With PET-MAD-S 1.6 (machine-learned potential), we obtain for Cd3PbTe4 in Pmm2 (remark: without LO-TO splitting) a top optical phonon of 145 cm⁻¹. With hybrid DFT (HSE06), we obtain for Zn3Al in R-3m, rhombohedral (remark: without LO-TO splitting) a top optical phonon of 253 cm⁻¹.